Calculated properties

Task: estimate the PBE0-D3(BJ)//ωB97X-D3(BJ) result for the product complex of the gas-phase protolysis Hf(N(CH3)2)3Cp + HI → Hf(N(CH3)2)2CpI + HN(CH3)2 (singlet) (remark: not checked against measurements).
Answer: H − H(separated reactants) at 298 K -143.3 kJ mol⁻¹

Task: estimate the r²SCAN+rVV10 result for the band of the O-H stretch of hydrogen-bonded OH bonded to Hf and Zn (one mode per cell) at the reacting site after the step O-H* + HfCl4 → O-HfCl3* + HCl on OH-terminated wurtzite ZnO(0001) (5.6 bridging OH nm⁻²) (1.1 nm² cell) (remark: such values missed their lab check in r2SCAN+rVV10; the slab has an unscreened polarization field; the product may have lower forms).
Answer: ν̃_harm 1991 cm⁻¹ and harmonic wavenumber ν̃ of the deuterated analogue (D instead of H) 1474 cm⁻¹

Task: estimate the result of a mean-field microkinetic model on rev-vdW-DF2 (worse than guessing on published processes) for the thermal ALD cycle CoCl2 / purge / HCHO / purge for Co on Co(0001) (doses: 10 Pa for 2 s then 100 Pa for 10 s, with 5 s purges) (remark: this model missed its lab check; growth may be false or begin too cold, as the functionals may put it too far downhill; may miss an oxide, with no Hubbard U; saturation is unsure, as dense layers rebuild the surface; by-products leave only because the model's crowding weakens their binding; unlimited, CVD-like growth from an endless supply of gas, with solid C favoured; not yet steady).
Answer: net GPC (Co, 400 °C) 0.40 atoms/nm²

Q: What does r2SCAN give for a Zn atom (bonded to 4 O at 1.91 to 2.02 Å) in amorphous gallium zinc oxide with an atomic Ga:Zn ratio of 1:5 (defect-free, quenched sample 6) (remark: such values missed their lab check; a learned potential made the glass)?
A: The ⁶⁷Zn quadrupolar coupling constant C_Q is -13.2 MHz and the η (EFG) is 0.56.

Task: estimate the PBEsol ΔSCF on r²SCAN geometries result for Te(As) in CuAu-I ordered InGaAs2 (In and Ga in alternate (001) planes (the real alloy is mostly random), charge +1, atom: As with 2 Ga at 2.48 Å and 2 In at 2.61 to 2.64 Å, 4.2 Å from the defect) (remark: such values missed their lab check; one k-point can split like atoms by about 0.3 eV).
Answer: As 3d binding energy shift with respect to the pristine bulk 0.24 eV

Task: estimate the r2SCAN result for W(i) in wurtzite GaN (charge 0) (remark: such values missed their lab check, which had only other elements; metastable, as the same atoms form a lower defect).
Answer: gallium 2p initial-state core-level shift (CLS) in binding energy with respect to the pristine crystal, for the one atom with the lower value among 2 inequivalent types 2.3 Å from the center of the defect -0.04 eV, initial-state Ga 2p core-level shift (CLS, binding-energy scale) from pristine bulk for one atom in the shell 2.3 Å from the defect center, higher in value of the shell's 2 site classes 0.02 eV, ΔEB(Ga 2p) w.r.t. perfect bulk (initial-state approx., 1 atom, 2.5 Å from defect center) 0.04 eV, ΔEB(Ga 2p) w.r.t. perfect bulk (initial-state approx., 1 atom, 2.7 Å from defect center) -0.05 eV, initial-state chemical shift of the Ga 2p binding energy with respect to the defect-free host, averaged over 2 atoms located 2.8 Å from the center of the defect 0.01 eV and ΔEB(Ga 2p) w.r.t. perfect bulk (initial-state approx., 1 atom, 3.5 Å from defect center) -0.04 eV

Q: What does RPBE give for a Si dangling bond (backed by two O and one Si) near the interface of SiO2 on Si(110) (1.4 Å into the amorphous SiO2 from interface 1, total charge 0, reaction: among the atoms of Si• + H2S, a step that breaks S-H and forms Si-H) (remark: one path at one site in one model; the products have a lower arrangement; not checked against measurements)?
A: The EFS − E(DB⁰) − E(H2S, gas) is 1.40 eV.

Q: What does r²SCAN+rVV10//rev-vdW-DF2 give for the surface reaction NH2* + O* → NH* + OH* on an Al/Cu-terminated η2-CuAl(001) slab in the b < c < a axis setting (remark: the same calculation in rev-vdW-DF2 missed its lab check)?
A: The E_act vs. separately adsorbed reactants is 1.00 eV.